{"formula": "Zr3Cu", "sg": "Pm-3m", "case": "-1.5% [111] uniaxial strain", "xc": "revPBE", "density of states within about 0.2 eV of the Fermi energy [states/eV per atom]": 1.282, "mean magnitude of the group velocity on the Fermi surface [10⁵ m/s]": 2.770, "strain energy [meV atom⁻¹]": 1.181, "uniaxial stress (tension positive) [GPa]": -1.160}